Calculated properties

| crystal | system | method | remark | Ec − ε(0/-2) [eV] | Ec − ε(-1/-2) [eV] |
|---|---|---|---|---|---|
| an interstitial O2 molecule in amorphous InGaZnO4 of low density (4.75 g/cm³) | at a site beside a void where it rests at charge 0 as a triplet O2 molecule, with O bonded to no metal, and O bonded to no metal | hybrid DFT (HSE06) | a learned potential made the glass; not checked against measurements, and a related check on crystals missed; one site in one model; includes a lasting rearrangement of the glass | 0.20 | 0.03 |